Simulation summary

HfO2 (space group Pca21), Mg on Hf's site next to Y on Hf's site, in its lowest form at each charge | HSE06 (remark: not checked against measurements) | formation energy relative to the unstrained crystal at -1.5% hydrostatic volume strain, charge -1, Fermi energy at the valence band edge: 153 meV | formation energy relative to the unstrained crystal at +1.5% hydrostatic volume strain, charge -1, Fermi energy at the valence band edge: -156 meV | formation enthalpy change of the defect in charge state -1 with -2% equibiaxial strain in the (001) plane, Fermi energy at the valence-band edge: 46 meV | formation enthalpy change of the defect in charge state -1 with +2% equibiaxial strain in the (001) plane, Fermi energy at the valence-band edge: -122 meV | change in defect formation energy at -1% strain under uniaxial stress along [100], charge state -1, Fermi level at the VBM: -68 meV | change in defect formation energy at +1% strain under uniaxial stress along [100], charge state -1, Fermi level at the VBM: 64 meV
reaction Ir(EtCp)(chd)* → Ir(chd)* + (EtCp)* on Ir(211) precovered with 7.7 NH per nm², 1.82 nm² cell, chd: 1,3-cyclohexadiene | r²SCAN+rVV10//rev-vdW-DF2 (remark: the same calculation in rev-vdW-DF2 missed its lab check on clean surfaces' barriers) | apparent activation barrier, referenced to the gas-phase reactant: -2.27 eV
In-Ga-Zn oxide (amorphous, 2:1:3 metal atomic ratio), O atom (bonded to 1 In, 1 Ga and 2 Zn; 3.02 Å from the defect) at an O vacancy holding one H (charge -1; as H on metal; the missing O was bonded to 1 In and 3 Zn; nearest metals Zn at 2.0 Å, Zn at 2.2 Å, In at 2.2 Å, Zn at 2.4 Å and Zn at 3.2 Å) | HSE06 on r²SCAN geometries (remark: such values missed their lab check; a learned potential made the glass; it may ionize in a larger cell; metals trap two of the electrons, and in HSE06 such forms are almost never as stable as charge +1; the sign means little, as η is near 1) | ¹⁷O QCC (C_Q): -2.06 MHz
tetragonal SrTiO3 (space group I4/mcm), Ag on Ti's site, charge +1, atom: O with 1 Ag at 1.98 Å, 1 Ti at 2.01 Å and 4 Sr at 2.61 to 2.94 Å, 2.0 Å from the defect | r²SCAN ΔSCF (remark: such values missed their lab check; metastable, as the same atoms form a lower defect; less sure, as charge may have moved towards the hole) | O 1s core-level shift relative to the same site in the perfect crystal: 0.16 eV | O 1s XPS chemical shift vs. the mean of all oxygen sites in the defect-free crystal: 0.16 eV | screening contribution to the O 1s binding-energy shift with respect to the corresponding site in the pristine crystal: -0.52 eV
MeOH adsorbed on fluorinated α-Al2O3(1-102), with 8.2 terminal F and 8.2 bridging F per nm², coverage 0.82 per nm², intact | r²SCAN+rVV10 (remark: the surface is metastable, as it has a lower form; a bond of the surface opens) | net charge of the adsorbed species by Bader partitioning: 0.03 e | adsorbate-induced shift of the vacuum level: -2.09 eV
monoclinic zirconia (space group P2$_1$/c, monoclinic), silver replacing zirconium (Ag$_\text{Zr}$), total magnetization (μB): 1 for q = -2, 0 for q = -3 | HSE06 (remark: the host also self-traps holes; such values missed their lab check) | emission bandwidth at 0 K for hole capture by a center of charge -3: 0.42 eV
hexagonal cadmium selenide, interstitial manganese atom (Mn$_\text{i}$) | r²SCAN+rVV10 with HSE06 band edges (remark: a lower state may be missing; a further charge may be stable) | most positive thermodynamically stable charge state: 2 e | lowest stable charge state: 0.00 e
hydroxylated wurtzite ZnO(0001), with 5.6 bridging OH per nm², surface O atom (bonded to 2 H and Zn; donating an H bond to F, donating an H bond to O; 0.5 Å above the adsorbate-free surface's top heavy atom) beside intact adsorbed MoF6, coverage 0.92 per nm² | r²SCAN on r²SCAN+rVV10 geometries (remark: the slab has an unscreened polarization field; partly dissociated, with a bond stretched by over 18%; a bond of the surface opens) | Bader charge on O in the ground state: -1.36 e | O Bader charge (core-hole state, incl. hole charge): -1.05 e
cubic W (tungsten) (space group Im$\bar{3}$m, cubic), substitutional-interstitial Al-O pair (Al on the W site), separated by 4.28 Å, 1 host atom adjacent to both, 4 W around O, 108-site supercell | r²SCAN (remark: not checked against measurements; the interaction reaches far, so further shells and periodic images may matter) | binding energy of the complex (positive if association is favoured): 0.003 eV
bare bixbyite In2O3(111), C atom (bonded to 3 H and N; C-N 1.46 Å; one of 5 alike) of intact adsorbed HfCp(NMe2)3, coverage 0.56 per nm² | HSE06 ΔSCF on r²SCAN+rVV10 geometries (remark: its lab check passed, but had no case like this; at best metastable, as a reacted form is lower) | C 1s binding energy (referenced to the vacuum level of the adsorbate-free surface, calibrated to one measured line): 291.10 eV
hexagonal lanthanum oxide (space group P$\bar{3}$m1, trigonal), zirconium–vacancy complex (Zr$_\text{La}$–V$_\text{O}$), S = 1/2 center in the +2 charge state, on the O sublattice, 4-fold coordinated by La at 2.39 Å on average, pseudo-C_3v | r²SCAN on HSE06 geometries | sum of La atomic spin populations: 0.66 electrons | sum of O atomic spin populations: 0.29 electrons | sum of Zr atomic spin populations: 0.06 electrons
defect complex of an oxygen vacancy and an added fluorine atom near the a-ZrO$_2$/a-Al$_2$O$_3$ heterointerface, 0.1 Å deep in a-Al$_2$O$_3$, measured from interface 1 | HISS (remark: one site in one model; a metastable level in HSE06; the glass itself may hold the carrier; the defect moves or rebonds away from this site; includes a wider rearrangement of the stack; the same calculation in HSE06 missed its lab check) | thermodynamic transition level ε(+2/+1) relative to the valence band maximum of amorphous ZrO$_2$: 0.75 eV | thermodynamic transition level ε(+1/0) relative to the valence band maximum of amorphous ZrO$_2$: 5.24 eV